Calculated properties

According to r²SCAN+rVV10, the band of the twist of CH2 bonded to two C (mixed with the rock of CH3 bonded to C; bend of CH bonded to two C and Ru; one mode per cell) at the reacting site after the step O-H* + Ru(EtCp)(dmpd) → O-Ru(EtCp)* + Hdmpd (dmpd = 2,4-dimethylpentadienyl) on OH-terminated α-cristobalite SiO2(101) with 4.9 single Si-OH groups per nm² (1.6 nm² cell) (remark: such values missed their lab check in r2SCAN+rVV10; the product may have lower forms) has a harm. freq. of 1283 cm^-1 and a ν̃_harm with H replaced by ²H of 979 cm^-1. At the transition-state theory on rev-vdW-DF2//r²SCAN+rVV10 level, MoCl5 adsorbed on a full inhibitor layer of butyltrihydroxysilane (bound by Si(nBu)(OH)3 → SiC4H11O3* + ½ H2; 5.4 per nm²), less one molecule per cell, on pristine W(110) (1.48 nm² cell) (remark: not checked against measurements; each molecule is taken to wait as the bound ion; the adsorbed precursor is ionized, so this holds only at about one per cell; the reference layer relaxed to a lower form; with estimated vibrations) shows an Arrhenius activation energy of molecular desorption at 400 °C of 1.94 eV, a log10(k_des/s⁻¹) for molecular desorption at 250 °C of -1.9, a log10(k_des/s⁻¹) for molecular desorption at 400 °C of 2.3 and a log10(k_des/s⁻¹) for molecular desorption at 550 °C of 4.9. At the ωB97M-V without VV10//ωB97X-D3(BJ) level, gaseous NiCp(allyl) (name: (allyl)(cyclopentadienyl)nickel) shows a μ of 0.76 D. According to optB88-vdW//rev-vdW-DF2, atomic F adlayer on Si/Ti-terminated Ti5Si3(0001) (1.44 nm² cell) (remark: not checked against measurements; lies above a mixture of thinner and denser layers in rev-vdW-DF2; its magnetic state may differ from rev-vdW-DF2's; the program warned about an electronic state) has a mean energy of formation per adsorbate from F2(g) at 10.4 per nm² of -4.16 eV. According to DFT (r2SCAN), the Sigma 3 (110)/(114)[1-10] asymmetrical tilt GB in TiC with the NaCl structure (remark: not checked against measurements; may depend on the cell's size) has an ideal work of separation of 4.67 J m-2. According to DFT (r2SCAN), hydrogen interstitial (H_i) in a-In-Ga-Zn-O with In:Ga:Zn = 5:1:6 (162-atom sample no. 6) (remark: a learned potential made the glass; not checked against measurements; the RPA puts such levels lower in energy) has a level depth E_C − ε(+1/-1) with each charge at its own most stable site (charge -1 limited to the hydride form) of -1.06 eV. At the optB88-vdW//r²SCAN+rVV10 level, the reaction Hf(NMe2)4 → C8H23HfN4* + H* (by C-H scission; Hf(NMe2)4 = tetrakis(dimethylamido)hafnium) at a full inhibitor layer of hexafluoroacetylacetone (enol) (bound by Hhfac → C5HO2F6* + ½ H2; 2.7 per nm²), less one molecule per cell, on bare Cu(111) (1.48 nm² cell) (remark: not checked against measurements; a product has no bond to the surface, and might desorb; the inhibitors move aside, over an unknown barrier) shows a reaction energy before product desorption, relative to the separated reactants of -1.17 eV. At the scalar-relativistic r²SCAN level, a neutral K atom interacting with a neutral Sc atom in vacuum (lowest electronic state found, positive if the Sc end is positive) shows a permanent dipole moment (PDM) at R = 0.5 Å of 0.96 D, a permanent dipole moment (PDM) at R = 0.6 Å of 0.05 D, a permanent dipole moment (PDM) at R = 0.7 Å of 0.34 D, a permanent dipole moment (PDM) at R = 0.8 Å of 0.63 D, a permanent dipole moment (PDM) at R = 0.9 Å of 0.71 D and a permanent dipole moment (PDM) at R = 1 Å of 0.48 D. According to a collision-limit estimate on ωB97M(2)//PBE0-D3(BJ), the gas-phase reaction LaFCl2 → LaCl2 + F (remark: not checked against measurements) has a log10 of an upper bound on the high-pressure rate constant in s⁻¹ at 200 °C of -56.3, a log10 of an upper bound on the high-pressure rate constant in s⁻¹ at 300 °C of -43.6 and a log10 of an upper bound on the high-pressure rate constant in s⁻¹ at 400 °C of -34.7. At the ωB97X-D3(BJ) level, gaseous IrH(MeCp)(NH2) shows a dipole moment μ of 2.39 D. According to rev-vdW-DF2, Rh(111) with adsorbed CH3NC(CH3)NCH (remark: some starts fell apart, so it may be short-lived) has a d(C_ads–Rh_surf), shortest of 1.98 Å, a d(N_ads–Rh_surf), shortest of 2.06 Å, a r_max(C–N), adsorbate-internal bonds of 1.45 Å and an intra-adsorbate C–C bond length of 1.50 Å. At the r²SCAN+rVV10 level, a Si atom (bonded to C and 3 Cl, and to O of the surface) of intact adsorbed Si(nPr)Cl3 on hydroxylated m-HfO2(-111) with terminal and bridging OH coverages of 2.3 and 2.3 nm⁻² (coverage 0.76 per nm²) (remark: at best metastable, as a reacted form is lower) shows a bond distance R(Si–C) of 1.86 Å, a minimum Si–Cl bond length of 2.14 Å, a d_max(Si–Cl) of 2.32 Å, a silicon–oxygen bond distance to the surface of 1.71 Å and a vertical position with respect to the top non-H surface atom prior to adsorption of 1.5 Å. According to DFT (r2SCAN), the 72 In atoms in non-crystalline In2O3 (defect-free, quenched sample 4) (remark: not checked against measurements; a learned potential made the glass) has a site-to-site standard deviation of the initial-state indium 1s core-level shift of 0.25 eV, a lowest In 1s binding energy relative to the mean over In atoms (initial state) of -0.61 eV and a largest positive deviation of the initial-state In 1s core-electron binding energy (CEBE) from its mean over the atoms of 0.58 eV. According to B2GP-PLYP-D3(BJ)//ωB97X-D3(BJ), the gas-phase dissociative electron attachment e⁻ + tBuBr → tBu + Br⁻ (parent molecule: tert-butyl bromide) (remark: not checked against measurements) has a thermodynamic energy threshold E_thr at 0 K of -0.34 eV. According to r²SCAN+rVV10//rev-vdW-DF2, the reaction Ti(N(CH3)2)2(NH)Cl2* → Ti(N(CH3)2)2(NH)Cl* + Cl* on N/Ti-terminated TiN(100) (remark: this method puts whole depositions too far uphill) has a ΔE of reaction with adsorbates at infinite separation of -0.24 eV. According to DFT (r2SCAN), a self-supporting film (orientation (110), thickness 2.95 nm) of ruthenium aluminide [Pm-3m] (14 atomic layers, with 7.9 O atoms/nm² adsorbed in an ordered layer on the top face, 300 K, current along [1-10]) (remark: not checked against measurements; magnetic here, unlike the bulk, perhaps spuriously; functionals differ widely on its moments) has a width-normalized ballistic conductance at ΔE_F = -0.2 eV of 35.4 G₀/nm, a width-normalized ballistic conductance at ΔE_F = -0.1 eV of 33.5 G₀/nm, a width-normalized ballistic conductance at ΔE_F = +0.1 eV of 29.4 G₀/nm and a width-normalized ballistic conductance at ΔE_F = +0.2 eV of 26.1 G₀/nm. According to RPBE, a rhodium substitutional in body-centered cubic molybdenum (remark: the same calculation in PBEsol missed its lab check) has a trace of the relaxation volume tensor of -1.4 Å3, a dE_f/dε for biaxial strain in the (110) plane, tension positive of 24 meV/% and a slope of defect formation energy vs. axial tensile strain, uniaxial stress in the [100] direction of 11 meV/%. At the DFT (r2SCAN) level, glide on (111) with slip vector 1/2[1-10] in indium phosphide [F-43m] (in the glide set) (remark: not checked against measurements) shows an unstable stacking energy, atoms relaxed laterally as well as along the fault normal of 1105 mJ/m² and a normalized displacement at the GSFE curve maximum, with sideways relaxation also allowed of 0.25. At the RPBE on r²SCAN+rVV10 geometries level, one Mo atom on free-standing monolayer 1T-HfS2 with one S vacancy in the upper face (remark: the same calculation in r2SCAN+rVV10 missed its lab check) shows a −ΔE_ads at the most stable site, relative to the free atom of 3.35 eV, an energy at the penetration transition state, referenced to the free atom of -0.85 eV, a lowest-energy-site energy with respect to an adatom on the pristine monolayer of -0.26 eV and an energy at the through-sheet saddle point with respect to an adatom on the defect-free sheet of 2.25 eV. According to RPBE, a substitutional chromium impurity at the aluminum site in L12 scandium trialuminide (remark: not checked against measurements) has a rate of change of the formation energy with uniaxial-stress tensile strain along [100], highest value over orientations of -3 meV/%. According to rev-vdW-DF2, EtCpH adsorbed on Ni-terminated δ-Ni2Si(100) (axes b < a < c) (EtCpH: 1-ethylcyclopentadiene) (remark: this method missed its lab check) has a chemisorption or physisorption energy (negative if bound) of -2.24 eV and a ΔE_form (ref. CH4(g) and H2(g)) of 4.87 eV. At the transition-state theory on r²SCAN+rVV10 level, the reaction Ru(chd)(CO)3 → Ru(chd)(CO)2* + CO (Ru(chd)(CO)3 = tricarbonyl(1,3-cyclohexadiene)ruthenium) on amorphous Si3N4 surface with 4.3 NH2 nm⁻² and 4.3 NH nm⁻² (1.16 nm² cell, gas at 10 Pa) (remark: not checked against measurements; its edge-sharing tetrahedra may be unusually reactive; one patch of a glass that a learned potential made; the slab has a lower form) shows an E_a,des of the gaseous product at 250 °C (Arrhenius) of 0.11 eV, a log10(A_des / s⁻¹) for the gaseous product at 250 °C of 14.0 and a log10 of the first-order rate constant for desorption of the gaseous product in s⁻¹ at 250 °C of 13.0. According to ωB97M-V/SMD//B3LYP-D4, the reaction of water with GeH(GeH3)2-H (a cluster model for germanium) that breaks the Ge-H bond in aqueous solution (2 further explicit waters, in pure water, direct path with no adduct) (remark: this method missed its lab check; the change with temperature is unreliable; ωB97M-V's barriers for Ge and SiGe are far above those from measured etch rates) has an overall free-energy barrier ΔG‡ (80 °C, largest climb from the reactants or any earlier minimum) of 223.9 kJ mol⁻¹, a base-10 logarithm of the per-bond Eyring rate (s⁻¹) in neat water at 80 °C of -20.3, an overall free-energy barrier ΔG‡ (160 °C, largest climb from the reactants or any earlier minimum) of 237.2 kJ mol⁻¹ and a base-10 logarithm of the per-bond Eyring rate (s⁻¹) in neat water at 160 °C of -15.7. At the r²SCAN+rVV10 level, SiH3(NMe2) adsorbed on bare β-Mo2N(001) (coverage 0.69 per nm², intact) (remark: partly dissociated, with a bond stretched by over 18%; the surface is metastable, as it has a lower form; at best metastable, as a reacted form is lower in r2SCAN+rVV10) shows a length of the shortest adsorbate-to-surface Si-Mo bond of 2.48 Å, a length of the shortest adsorbate-to-surface N-Mo bond of 2.42 Å, a length of the shortest adsorbate-to-surface H-Mo bond of 1.82 Å, a largest change in Si-H bond length on adsorption of 0.300 Å, a largest change in Si-N bond length on adsorption of 0.117 Å and a largest change in C-N bond length on adsorption of 0.022 Å.